Relaxed structures from a DFT study of interstitial H in amorphous In-Sn oxide (In:Sn = 9:1)

They can include metastable forms and reference structures, such as a clean host or a free molecule. Learned potentials proposed many of the starting structures, and made any amorphous part.

A periodic cell (HIn54O93Sn6, charge -1), relaxed in r2SCAN:
154
Lattice="12.5936 0 0 0 12.5936 0 0 0 12.5936" pbc="T T T"
O 8.256 4.532 0.13
In 7.314 11.986 0.133
O 5.168 2.416 0.265
O 0.117 7.133 0.291
In 10.004 2.985 0.415
O 1.744 3.275 0.395
O 6.4 7.32 0.362
O 11.408 1.382 0.503
In 10.566 6.494 0.714
O 9.26 11.456 0.717
O 3.284 7.878 0.899
In 8.087 8.474 0.93
In 2.492 11.951 0.914
In 0.497 4.869 1.077
In 12.457 9.117 1.082
O 1.165 0.815 1.643
H 9.339 0.555 1.707
In 3.93 5.811 1.73
O 10.304 8.808 1.743
O 1.614 10.175 1.718
O 7.204 2.783 2.034
O 5.01 9.858 2.006
O 11.68 11.149 2
O 8.905 6.67 2.076
O 6.588 12.404 2.093
In 5.4 1.68 2.253
O 9.726 3.794 2.339
In 7.79 4.89 2.257
O 3.629 0.511 2.442
O 1.935 5.555 2.38
In 2.213 2.518 2.515
O 0.087 3.17 2.515
O 11.743 5.965 2.485
O 7.836 9.771 2.52
O 9.692 0.858 2.56
O 4.031 3.647 2.621
Sn 9.739 10.696 2.597
In 11.884 1.12 2.685
In 3.201 9.101 2.697
O 5.868 5.66 2.882
O 0.079 8.435 3.261
Sn 6.226 10.791 3.32
O 3.881 7.251 3.38
In 10.438 7.514 3.491
In 8.584 2.363 3.606
In 11.317 4.254 3.739
In 0.388 10.535 3.678
In 1.035 6.624 3.891
Sn 5.739 7.316 4.138
O 2.494 10.42 4.235
O 0.047 12.519 4.22
O 5.639 2.105 4.365
In 5.216 4.131 4.431
O 7.656 4.215 4.418
O 2.205 1.884 4.507
O 10.694 2.365 4.452
In 3.132 12.557 4.453
O 5.535 9.238 4.562
O 7.674 7.245 4.705
O 10.154 9.113 4.724
O 10.524 5.931 4.846
O 5.151 11.957 4.751
O 0.412 4.789 5.017
O 7.503 10.84 5.039
In 9.423 11.758 5.191
O 8.475 1.257 5.462
O 2.073 7.526 5.458
In 8.666 5.543 5.719
O 5.183 6.268 5.737
In 8.283 8.923 5.843
In 6.401 1.031 5.889
O 0.083 10.253 5.866
In 1.628 3.2 5.987
O 3.708 4.081 5.951
In 2.095 9.56 6.228
O 2.269 12.148 6.348
In 0.146 12.465 6.313
Sn 10.302 2.119 6.426
In 5.664 10.486 6.393
O 10.665 0.094 6.58
In 3.137 6.132 6.57
O 10.043 4.108 6.653
In 11.205 8.973 6.716
O 12.388 2.131 6.81
In 11.878 5.274 6.827
O 9.543 7.537 6.935
O 9.536 10.383 6.904
O 3.92 9.838 7.121
O 12.312 7.257 7.185
O 6.352 12.199 7.332
O 1.572 4.966 7.391
O 6.768 8.889 7.37
O 7.64 5.697 7.514
O 6.175 2.415 7.591
In 5.92 6.967 7.661
O 2.397 2.31 7.776
In 4.26 3.182 7.961
In 2.561 0.267 8.268
O 3.893 7.172 8.275
O 1.6 9.176 8.253
O 9.961 1.87 8.437
O 5.234 4.997 8.417
O 0.444 12.476 8.511
O 11.977 4.265 8.765
In 8.882 7.096 8.795
In 9.87 11.213 8.763
In 7.129 4.163 8.904
In 12 1.699 8.981
O 11.522 9.862 9
In 6.39 0.661 9.103
In 0.546 7.545 9.072
In 3.555 9.219 9.108
O 4.31 0.869 9.283
In 1.44 4.144 9.329
O 8.961 9.309 9.583
O 8.224 12.267 9.566
O 6.899 7.394 9.742
O 5.198 10.484 9.75
O 2.69 11.279 9.693
O 11.048 6.907 9.756
O 3.434 3.809 9.941
O 8.755 5.285 9.926
O 7.437 2.394 9.993
In 6.962 9.531 9.976
In 0.643 10.75 10.01
In 4.286 5.835 10.229
O 1.657 6.096 10.165
Sn 9.183 1.338 10.296
O 0.741 2.423 10.336
In 10.758 4.813 10.32
O 10.745 12.583 10.335
In 10.633 8.696 10.718
O 4.023 7.948 10.844
O 1.007 8.784 10.777
O 10.33 2.849 10.911
O 6.099 4.672 10.905
Sn 4.171 12.099 10.873
O 6.043 0.147 11.262
In 7.452 6.161 11.516
O 0.613 11.987 11.793
O 2.997 0.898 11.914
In 3.541 3.148 11.918
In 2.086 7.351 11.866
O 9.252 7.486 11.964
O 11.466 9.928 12.019
In 6.947 2.963 12.101
O 6.972 9.896 12.13
In 0.811 1.489 12.179
O 8.466 1.391 12.278
O 3.562 5.357 12.288
O 3.819 10.803 12.34
O 11.32 4.742 12.432
In 11.143 11.941 12.423
In 4.954 8.963 12.589

A periodic cell (HIn54O93Sn6, charge -1), relaxed in HSE06:
154
Lattice="12.5936 0 0 0 12.5936 0 0 0 12.5936" pbc="T T T"
In 4.942 8.954 0.003
O 8.225 4.525 0.15
In 7.317 12.001 0.146
O 5.195 2.393 0.257
O 0.08 7.185 0.313
O 6.411 7.348 0.343
In 10.003 2.957 0.415
O 1.746 3.249 0.386
O 11.432 1.378 0.473
In 10.582 6.486 0.726
O 9.262 11.546 0.782
O 3.255 7.875 0.874
In 8.101 8.468 0.937
In 2.535 11.939 0.929
In 0.489 4.816 1.101
In 12.412 9.142 1.126
O 1.182 0.793 1.604
In 3.908 5.805 1.73
O 1.614 10.177 1.71
H 9.41 0.486 1.758
O 10.265 8.82 1.807
O 4.973 9.882 1.995
O 11.675 11.14 2.039
O 7.214 2.765 2.076
O 8.911 6.649 2.075
O 6.566 12.389 2.087
In 5.421 1.666 2.252
O 9.746 3.789 2.316
In 7.801 4.869 2.275
O 3.629 0.523 2.442
O 1.911 5.582 2.361
In 2.224 2.477 2.508
O 0.102 3.143 2.535
O 11.749 5.956 2.5
O 7.818 9.78 2.502
O 9.758 0.904 2.564
O 4.007 3.647 2.6
Sn 9.728 10.696 2.623
In 11.918 1.086 2.65
In 3.19 9.091 2.686
O 5.871 5.636 2.907
O 3.917 7.257 3.337
O 0.075 8.441 3.273
Sn 6.215 10.775 3.309
In 10.396 7.499 3.51
In 8.617 2.367 3.614
In 11.321 4.252 3.738
In 0.4 10.531 3.688
In 1.003 6.621 3.881
Sn 5.748 7.299 4.148
O 2.492 10.399 4.232
O 0.125 12.53 4.195
O 5.604 2.105 4.368
In 5.177 4.116 4.394
O 7.692 4.207 4.419
In 3.137 12.551 4.45
O 2.238 1.897 4.506
O 10.679 2.408 4.476
O 5.545 9.22 4.534
O 7.676 7.237 4.721
O 5.147 11.941 4.715
O 10.505 5.917 4.845
O 10.151 9.08 4.76
O 0.406 4.792 5.034
O 7.492 10.822 5.042
In 9.389 11.776 5.194
O 2.075 7.504 5.435
O 8.46 1.259 5.46
In 8.662 5.527 5.734
O 5.176 6.286 5.746
In 6.394 1.063 5.89
O 3.71 4.106 5.933
In 8.285 8.922 5.857
O 0.095 10.25 5.872
In 1.644 3.198 5.989
In 2.091 9.527 6.218
O 2.271 12.166 6.327
In 0.162 12.467 6.284
Sn 10.33 2.139 6.43
In 5.662 10.487 6.365
O 10.697 0.133 6.486
In 3.142 6.141 6.567
O 10.056 4.117 6.685
In 11.194 8.986 6.716
O 12.409 2.149 6.821
In 11.882 5.276 6.833
O 9.543 10.418 6.91
O 9.533 7.567 6.977
O 3.906 9.872 7.093
O 12.298 7.261 7.181
O 6.749 8.885 7.336
O 6.269 12.227 7.308
O 1.609 4.954 7.407
O 7.639 5.695 7.524
O 6.143 2.43 7.594
O 2.445 2.289 7.748
In 5.93 6.97 7.659
In 4.251 3.229 7.947
In 2.603 0.25 8.237
O 3.913 7.189 8.25
O 1.623 9.136 8.257
O 10.018 1.862 8.432
O 5.22 5.016 8.447
O 0.479 12.467 8.477
O 11.998 4.345 8.784
In 8.891 7.104 8.822
In 9.832 11.179 8.799
In 7.114 4.192 8.926
In 12.033 1.651 8.962
O 11.514 9.887 8.997
In 6.376 0.675 9.087
In 0.542 7.522 9.053
In 3.592 9.208 9.066
O 4.31 0.83 9.302
In 1.436 4.164 9.353
O 8.221 12.323 9.498
O 8.969 9.322 9.641
O 6.92 7.402 9.749
O 2.706 11.26 9.668
O 11.033 6.916 9.758
O 5.209 10.435 9.764
O 8.758 5.298 9.938
O 7.434 2.408 9.966
O 3.419 3.809 9.961
In 6.973 9.512 10.042
In 0.663 10.752 9.95
O 1.66 6.121 10.191
Sn 9.18 1.36 10.269
O 0.714 2.432 10.323
In 10.754 4.817 10.328
In 4.273 5.834 10.267
O 10.706 12.582 10.33
In 10.7 8.695 10.726
O 3.978 7.943 10.841
O 0.854 8.782 10.762
O 10.286 2.877 10.918
O 6.117 4.689 10.902
Sn 4.179 12.069 10.863
O 6.052 0.099 11.245
In 7.471 6.163 11.533
O 0.567 11.978 11.719
O 3.006 0.862 11.915
In 3.558 3.145 11.942
In 2.021 7.433 11.857
O 9.271 7.48 11.989
In 0.837 1.454 12.145
In 6.951 2.973 12.077
O 11.346 9.925 12.113
O 8.452 1.404 12.243
O 6.982 9.909 12.159
O 3.63 5.309 12.311
O 3.807 10.782 12.321
O 11.336 4.744 12.44
In 11.127 11.951 12.398
